Calculated properties

[GW (G0W0 from r2SCAN)] MgCdSSe (space group P3m1): calculated smallest direct gap = 2.532 eV
[PET-OMat-S (machine-learned potential)] Ta3Nb4 (space group #139), under biaxial strain of +0.75% in the (110) plane: energy relative to the unstrained cell = 0.351 meV/atom, mean in-plane stress, positive in tension = 0.514 GPa